Calculated properties

## S diffusion in bulk fcc Au
DFT-PBEsol results
remark: the same calculation in r2SCAN missed its lab check
energy of the substitutional S above the most stable state of S there: 0.00 eV
energy of the pair of substitutional S and a vacancy on Au sites above the most stable state of S there: 0.22 eV
energy of the S interstitial or interstitialcy above the most stable state of S there: 1.47 eV

## H2S-covered zinc-blende ZnS(110) (one molecule per topmost Zn, degree of dissociation into SH and H equal to 1/3), band of the less bonded S-H stretch of hydrogen-bonded SH2 bonded to Zn (one mode per cell) at the reacting site before the step S-H* + HfCl4 → S-HfCl3* + HCl, slab model with a cell area of 1.2 nm²
DFT-PBEsol results
remark: not checked against measurements; rough, from few k-points
infrared intensity (per cell, summed over both in-plane directions): 2300 km/mol

## amorphous Al2O3 with 7.2 OH groups/nm², O atom (bonded to C and Si; accepting an H bond from N, accepting an H bond from O) of intact adsorbed (3-aminopropyl)triethoxysilane, surface coverage 0.45 nm⁻²
r²SCAN on r²SCAN+rVV10 geometries results
remark: one small patch, and a learned potential made the glass; the surface is metastable, as it has a lower form
Bader charge of O (ground state): -1.39 e
Bader charge of O (with the core hole, counting its charge): -0.80 e
adsorbate's gain of Bader electrons with the core hole (which overstates the charge transfer): 0.08

## wet-etch step in which aqueous OH⁻ breaks the Sn-O bond of the SnO2 cluster model Sn(OH)F2-OSn(OH)3, hydrolysis in 1 M etchant with 3 extra explicit solvent waters
ωB97M-V/SMD//B3LYP-D4 results
remark: this method missed its lab check; includes the metal's uptake of water; the metal may hold too few waters; forms with a further bridge, which can be much lower, were left out
electronic energy of the reactant complex relative to the separated reactants: -298.7 kJ/mol
electronic energy of the transition state relative to the separated reactants (Sn-O breaks): -247.0 kJ/mol
electronic energy of the product complex relative to the separated reactants: -256.1 kJ/mol

## gaseous MgCl(NH2), name: amidochloromagnesium
binary-encounter-Bethe (BEB) theory on Hartree-Fock orbitals with an ωB97M-V threshold results
remark: this method missed its lab check
peak total electron-impact ionization cross section: 8.63 Å²

## a-GaZnO (Ga:Zn = 5:1), Ga atom (bonded to 4 O at 1.82 to 1.90 Å), non-defective cell, melt-quench realization 8
HSE06 on r²SCAN geometries results
remark: such values missed their lab check; a learned potential made the glass
quadrupole coupling C_Q of ⁷¹Ga: 9.1 MHz

## elementary step CH3CH(CH3)OH* ⟶ CH3C(CH3)OH* + H* on a Ru(0001) surface precovered with 2,4-dimethylpentadienyl (C7H11) at 1.3 nm⁻², 1.59 nm² cell, dmpd: 2,4-dimethylpentadienyl
rev-vdW-DF2 results
C-H distance in the transition state (breaking bond): 1.48 Å
magnitude of the transition state's imaginary frequency (rigid slab): 831 cm-1
net Bader charge on the adsorbate in the transition state: -0.14 e
zero-point correction to the forward barrier: -0.17 eV

## Ge(001)-(2×1) with all other surface sites capped by H, reaction F* + H* → HF(g) (recombinative desorption) at neighbouring atoms of two dimers in one row (Ge-F and Ge-H), 2.56 nm² simulation cell
r²SCAN+rVV10 results
remark: this method missed its lab check on barriers
activation barrier: 1.88 eV
reverse barrier (from the adsorbed products): 0.22 eV
overall barrier (largest rise from any state to a later one, desorption included): 2.05 eV

## O dangling bond (backed by one Al and one H) near the interface of amorphous Al2O3 on monolayer WSe2, 0.9 Å into the amorphous Al2O3 from interface 2, total charge 0, reaction: O-H → bare O + H on a nearby anion
HSE06+D3(BJ) results
remark: one path at one site in one model; not checked against measurements
forward barrier: 0.96 eV
reverse barrier: 0.13 eV
reaction energy (final less initial state): 0.83 eV

## a-InZnO (In:Zn = 2:1), In atom (neighbours O at 2.01, 2.15, 2.35, 2.36 and 2.50 Å; H at 1.76 Å; nearest metal Zn at 3.07 Å; 1.76 Å from the defect) at an O vacancy holding one H (charge -1; as H on metal; the missing O was bonded to 3 In and 1 Zn; nearest metals In at 1.9 Å, In at 2.1 Å, In at 2.6 Å, Zn at 2.7 Å and In at 2.9 Å)
r²SCAN ΔSCF results
remark: not checked against measurements; a learned potential made the glass; it may ionize in a larger cell; metals trap two of the electrons, and in HSE06 such forms are almost never as stable as charge +1; without the cell's charged background, about 0.2 eV higher per unit of positive charge
core-level In 3d binding-energy shift (relative to its element's mean in the defect-free film): -0.25 eV

## rutile SnO2 (P42/mnm), Br migration by the interstitial mechanism, path: the lowest for long-range travel along one line, charge +1
DFT-HSE06 results
remark: not checked against measurements
migration barrier: 0.51 eV

## a single W adatom on Ti(0001) under 1.5% of biaxial compression
DFT-PBEsol results
remark: the program warned about an electronic state; functionals disagree on its spin
distance to the nearest Ti atom (at its lowest site): 2.40 Å
height above the clean surface's outermost atom (at its lowest site): 1.55 Å
magnitude of its Hirshfeld spin moment (at its lowest site): 0.02 μB

## process HF + Hf(OH)3(OHfF3) → HfF4 + Hf(OH)4 in the aqueous phase, in pure water, 1 M undissociated molecules, continuum solvation only
r²SCAN-D4/SMD//B3LYP-D4 results
remark: checked against only a few measurements; the continuum hydrates HF too weakly
Gibbs energy of reaction at 25 °C: -33.5 kJ/mol

## splitting of the silicon model compound SiF3-SiH2F at the Si-Si bond by the OH⁻ anion in water, with 3 extra explicit water molecules and 1 M etchant, via an associative route
ωB97M-V/SMD//B3LYP-D4 results
remark: this method missed its lab check
Gibbs energy barrier at 25 °C (largest rise from the reactants or any minimum reached first): 76.4 kJ/mol
log10 of the Eyring rate per bond in s⁻¹ (25 °C, 1 mol/L of etchant): -0.6

## ZrN (Fm-3m), O trapped at a vacancy of Zr, O next to 3 Zr and 4 N
DFT-r2SCAN results
shortest O-Zr distance: 2.03 Å
shortest O-N distance: 2.28 Å
distance of O from the nearest ideal Zr site (a vacated one): 1.62 Å

## OsAl (Pm-3m), free-standing 1.12 nm thick (111) film, 13 atomic layers, both faces Al-terminated, 300 K, current along [1-21]
RPBE on rescaled r²SCAN geometries results
remark: not checked against measurements
ballistic conductance per width (Fermi level shifted by -0.2 eV): 11.8 G₀/nm
ballistic conductance per width (Fermi level shifted by -0.1 eV): 12.1 G₀/nm
ballistic conductance per width (Fermi level shifted by +0.1 eV): 9.83 G₀/nm
ballistic conductance per width (Fermi level shifted by +0.2 eV): 9.79 G₀/nm

## Zr in place of one Mo atom 1.4 Å below the Mo(100) surface
r²SCAN+rVV10 on rescaled rev-vdW-DF2 geometries results
remark: the same calculation in rev-vdW-DF2 missed its lab check on pure metals
substitution energy (Zr taken from solid Zr, Mo returned to solid Mo): 0.08 eV
segregation energy (from the like site 4.6 Å deep, negative if this site is favored): -0.17 eV

## transition state for the gas-phase protolysis reaction ZrCl3F + HF → ZrCl2F2 + HCl, on the S = 0 spin surface
ωB97X-D3(BJ) results
Zr-Cl distance (breaking bond): 2.63 Å
Zr-Cl Mayer bond order (breaking bond): 0.55
H-F distance (breaking bond): 1.20 Å
H-F Mayer bond order (breaking bond): 0.38
Zr-F distance (forming bond): 2.11 Å
Zr-F Mayer bond order (forming bond): 0.51

## transfer of one hydrogen atom from AlH(CH3)2* to the surface, leaving Al(CH3)2*, on RhAl(110) (Al/Rh-terminated, 7.9 preadsorbed CH3/nm²), periodic surface cell of 1.01 square nanometres
RPBE//rev-vdW-DF2 results
remark: this method puts whole depositions too far uphill
reaction energy (each species adsorbed separately): 0.64 eV

## adsorbate-free W(110) surface, ordered monolayer of the thiol C11H25NS (R-SH → RS* + ½ H2, R = 11-aminoundecyl), surface density 3.54 molecules per nm², 1 in each cell
BEEF-vdW on rev-vdW-DF2 geometries results
remark: not checked against measurements
reaction energy per molecule (from the uncoated surface and the gas, negative if favourable): -2.95 eV
work function of the uncoated surface: 5.05 eV

## initially bare anatase TiO2(001), after adsorbing 10.9 HCl per nm², reaction HCl(g) → HCl(surface, split or whole), 1.28 nm² cell
r²SCAN+rVV10 results
remark: not checked against measurements; a rebuilt layer, which a real surface needn't reach; the starting surface has a lower form
mean reaction energy (from zero up to this coverage): -1.00 eV
mean reaction energy (from 7.0 per nm² up to this coverage): -0.48 eV

## Ir1 Si1 (Pnma), Cr substituting for Ir (Cr(Ir)), Δμi ≤ 0 and vacancy E_f ≥ 0 as the only bounds on the rich limits, no limits from other compounds
PBEsol on r²SCAN geometries results
remark: not checked against measurements
solution energy (Ir-rich, Cr from bulk Cr): 1.12 eV
solution energy (Si-rich, Cr from bulk Cr): -0.34 eV

## the reaction MoH2Cp2* → MoHCp2* + H* on Si-terminated tetragonal MoSi2(112) precovered with 4.8 I per nm², 1.65 nm² cell
harmonic transition-state theory on rev-vdW-DF2 results
remark: this method missed its lab check on clean surfaces' barriers; the surface itself rearranges; the layer rearranges into a higher form than its reference, and a lower one may exist; any barrier to entering the layer is left out; may be too fast, as any rise to the separated fragments isn't counted
log10 of the reaction probability per collision from the gas (300 °C, if the layer doesn't block it): -2.5

## Si on Al's site near the interface of Al2O3 on Si(001), 1.6 Å inside the a-Al2O3 layer, measured from interface 2 at the lower Si (001) face, site with 4 O neighbours
DFT-r2SCAN results
remark: one site in one model; shallow levels aren't counted
stable charge across the gap of Si: 1 e

## isolated Hf(ads) at step B (triangular microfacet) of Pt(111)
transition-state theory on r²SCAN+rVV10 with PBEsol's prefactor results
remark: this method missed its lab check on barriers; the adatom is metastable, as it's lower once it enters or rearranges the surface; the slab's magnetism may be an artefact
rate per path of hopping along the step's foot (25 °C): 8.4 s⁻¹
rate per path of hopping along the step's foot (100 °C): 1500 s⁻¹
rate per path of hopping along the step's foot (250 °C): 590000 s⁻¹
rate per path of hopping along the step's foot (400 °C): 1.6e+07 s⁻¹

## a-InGaO (In:Ga = 1:5), O atom (neighbours Ga at 1.82 Å (which has 4 O), Ga at 1.89 Å (5 O), Ga at 2.04 Å (5 O)), lower-energy rearrangement of defect-free quenched sample 3, with a broadening of 1 eV, photon energies calibrated to the peak measured for ZnO
r²SCAN with a full core hole results
remark: not checked against measurements; a learned potential made the glass
peak cross-section of the O K-edge absorption (1st of 3 peaks): 1.35 Mb
peak cross-section of the O K-edge absorption (2nd of 3 peaks): 0.73 Mb
peak cross-section of the O K-edge absorption (3rd of 3 peaks): 0.68 Mb

## insertion reaction RuCl2(CO)3 + SiF2 → Ru(SiClF2)Cl(CO)3 in the gas phase
r²SCAN-D4//ωB97X-D3(BJ) (ωB97X-V for some structures) results
remark: the same calculation in ωB97M-V missed its lab check on activation energies; part of the path wasn't followed, so the barrier may be higher
transition-state enthalpy at 298 K (relative to the separated reactants, singlet path, step 2 of 2): -236.3 kJ/mol

## hydroxylated monoclinic HfO2(-111), with 2.3 terminal OH and 2.3 bridging OH per nm², reaction O-H* + TiI4 → O-TiI3* + HI (first ligand exchange), 1.31 nm² cell
r²SCAN+rVV10 results
zero-point correction to the activation barrier (from an intermediate): -0.19 eV
zero-point correction to the transition-state energy (relative to the separated reactants): -0.02 eV
zero-point correction to the adsorption energy before reaction: -0.01 eV
zero-point correction to the reaction energy (from the separated reactants to the separated products): -0.16 eV

## NH-terminated TiN(111) with NH at every N site of the next layer, reaction N-H* + ZrCl4 → N-ZrCl3* + HCl (first ligand exchange), 0.93 nm² simulation cell
rev-vdW-DF2//r²SCAN+rVV10 results
remark: not checked against measurements
adsorption energy before reaction (negative if bound): -1.43 eV
reaction energy (from the separated reactants to the separated products): -1.02 eV
reaction energy (from the separated reactants to the adsorbed products, before desorption): -1.42 eV
desorption energy of the gaseous product: 0.40 eV

## amorphous In-Ga-Zn oxide (In:Ga:Zn = 2:3:1), O atom (neighbours Ga at 1.83 Å (which has 4 O), Ga at 1.84 Å (4 O), Zn at 2.35 Å (5 O), In at 2.37 Å (6 O)), defect-free, quenched sample 1, 1 eV broadening, energy scale calibrated to ZnO's measured peak
r²SCAN with a full core hole results
remark: not checked against measurements; a learned potential made the glass
peak cross-section of the O K-edge absorption (1st of 3 peaks): 1.10 Mb
peak cross-section of the O K-edge absorption (2nd of 3 peaks): 1.04 Mb
peak cross-section of the O K-edge absorption (3rd of 3 peaks): 0.65 Mb

## thermal ALD of Ir on Ir(211) from Ir(EtCp)(cod), then H2, doses: 10 Pa for 2 s then 100 Pa for 10 s, with 5 s purges, cod: 1,5-cyclooctadiene
a mean-field microkinetic model on RPBE//rev-vdW-DF2 (worse than guessing on published processes) results
remark: this model missed its lab check; every site acts as a step edge in the model; the precursor already loosens a ligand as it lands; the model has no sink for the precursor's carbon, so any that stays limits growth; self-limited growth
net Ir growth per cycle (400 °C): 0.40 atoms/nm²

## a rearranged form of hydroxylated tetragonal SrTiO3(001), SrO-ended, with OH that bridge two Sr and lattice OH, after replacing 5.0 OH per nm² by Cl, 1.21 nm² cell
r²SCAN+rVV10 results
remark: a rebuilt layer, which a real surface needn't reach
shift of the vacuum level from the unmodified surface (against the potential deep in the slab): 1.75 eV